We ran optB88-vdW//rev-vdW-DF2 on ring-closed CH(SiH₂)CHCHCHCH adsorbed on the silicon-terminated (110) face of Mo₅Si₃ (remark: the same calculation in rev-vdW-DF2 missed its lab check) and found that its formation energy (gas-phase references: SiH₄, CH₄, H₂) is 3.94 eV.
We ran HSE06 on interstitial H near the interface of SiO2 on 4H-SiC(1-100) (0.9 Å into the amorphous SiO2 from interface 1, bonded to 1 O at charge +1, bonded to 1 O at charge -1, Fermi level at the VBM of 4H-SiC, against H2 molecules) (remark: one site in one model; the H stays a proton, with its electrons on the stack's own atoms; not checked against measurements) and found that its E_f (q = 0) is 0.42 eV and its E_f (q = -1) is 2.08 eV.
We ran HISS on an O vacancy near the interface of HfO2/SiO2 on Si0.75Ge0.25(001) strained to Si (0.1 Å into the amorphous SiO2 from interface 1, the upper (001) face of Si0.75Ge0.25 against SiO2, at a site bonded to 2 Si, Fermi level at the VBM of Si0.75Ge0.25, against O2 molecules) (remark: one site in one model; not checked against measurements) and found that its E_f (q = 0) is 4.88 eV, its E_f (q = -1) is 8.03 eV and its E_f (q = -2) is 9.62 eV.
When O_i in amorphous InGaZnO₄ (at a site where it rests at charge 0 as a peroxide ion, with O bonded to Ga at 1.86 Å, and O bonded to Zn at 2.01 Å, In at 2.15 Å, Fermi level at the conduction band minimum, against ½O2) is calculated with DD-PBE0 (remark: a learned potential made the glass; not checked against measurements, and a related check on crystals missed; one site in one model), the E_f (q = 0) is 0.77 eV and the E_f (q = -2) is -1.90 eV.